DFT results

1. CrMoP₂ (space group P6̄m2), P6̄m2 chemical order, 12% hetero-pairs: OFR2 density of states within about 0.4 eV of the Fermi level 0.535 states/eV per atom
2. Fr₂TeCl₆ (space group Fm3̄m), +2.4% equibiaxial strain in (110): LAK median energy of the optical transitions 7.294 eV, energy relative to the unstrained cell 2.656 meV/atom, mean in-plane stress, positive in tension 0.626 GPa
3. CdHgSTe (space group P3m1), +1.5% equibiaxial strain in (112̄0): Stillinger-Weber (force field) (remark: without LO-TO splitting) highest zone-center phonon frequency 345 cm⁻¹
4. Mg4Cd2STe5 (space group P3m1): PET-MAD-S 1.6 (machine-learned potential) formation energy -0.8 eV per atom
5. NbCr₂Se₅S (space group Cm), uniaxial strain ∥ [010]: +0.5%: rev-vdW-DF2 density of states within about 0.2 eV of the Fermi level 0.457 states/eV per atom, spin polarisation near the Fermi level 28.91 %, largest spin moment on one atom 2.497 μB, energy relative to the unstrained cell 0.082 meV/atom, uniaxial stress, positive in tension 0.504 GPa
6. IrGe₄ (space group P3₁21), -4.5% (0001) biaxial strain, out-of-plane dimension fixed: HSE06 hybrid DFT calculated band gap 0.0 eV
7. Sc₂C₃N₆ (space group R3̄c): r2SCAN meta-GGA (remark: doubtful) hole mass (harmonic mean over directions) 1.940 m_e
8. Al₅InP₂As₄ (space group P3m1), uniaxial strain ∥ [11̄00]: +2%: DFT (PBEsol) calculated band gap 0.6 eV
9. Ga2Sc3N5 (space group C2/m): GW (G0W0@PBE) calculated smallest direct gap 2.543 eV
10. C14H12CoN2O10 (space group P-1): HSE06 hybrid DFT largest spin moment on one atom 2.705 μB
11. Ca2CoBiO6 (space group C2/m): HSE06 hybrid DFT (remark: doubtful: it includes the strain energy of another functional's geometry) formation energy -1.8 eV per atom
12. Cs₂NaSbBr₆ (space group Fm3̄m): DD-RSH-CAM calculated band gap 4.1 eV
13. PbC₂O₄ (space group C2/c), +0.8% equibiaxial strain in (010): HSE06+BSE binding energy of the lowest direct exciton 1.571 eV, refractive index at 589 nm with excitons 2.076
14. BaCa₃Se₄ (space group Cmmm), same cell size and shape as BaCa₃S₄: HSE06 hybrid DFT calculated band gap 2.5 eV
15. Ni₂Zn (space group Immm): r2SCAN-L formation energy -0.1 eV per atom
16. Ag₂Sb₂MnSe₆ (space group C2/c): r2SCAN+rVV10 density of states within about 0.4 eV of the Fermi level 0.380 states/eV per atom, spin polarisation near the Fermi level 35.65 %, largest spin moment on one atom 4.141 μB